Simulation summary

[r2SCAN meta-GGA] MoNiP8 (space group P-31c), (0001)-oriented surface, without spin polarization: surface energy per unit area = 1.0 J/m^2
[r2SCAN+rVV10] Sc6As5Se (space group C2/m), (10-1) surface: surface energy per unit area = 0.9 J/m^2
[r2SCAN meta-GGA] ThMgPb (space group I4/mmm), (110)-oriented surface: surface energy per unit area = 0.9 J/m^2
[r2SCAN meta-GGA] Cs2HfO3 (space group Cmc21), (100)-oriented surface: surface energy per unit area = 0.2 J/m^2